| compound | symmetry | functional | result |
|---|---|---|---|
| C8H4N2O2 | P2_1/c | HSE | calculated band-gap energy 3.96 eV |
| Ti2Sc2N3 | C2/m | r²SCAN | elastic modulus c46 2.8 GPa |
| La2Cd3Sn3 | Pmmm | r²SCAN | Fermi-level density of states g(EF) in the presence of SOC 0.49 per eV per atom |
| BiLiSe2 | R-3m | r²SCAN | effective mass of holes in the a–b plane 1.2 mₑ; hole effective mass along the c axis 0.58 mₑ |
| NiP3O9 | Pbcm | r2SCAN+U | magnetic moment 0.00 μ_B/atom |
| IrZn2MgO6 | R3 | r²SCAN | elastic modulus c15 -0.9 GPa |
| Y3Zr7Ir4 | C2/m | r²SCAN | ε″ (interband, 3 eV) 15; ε″ (interband, 5 eV) 11 |
| OsBiBaO6 | P312 | r²SCAN | Fermi-level density of states g(EF) in the presence of SOC 0.43 per eV per atom |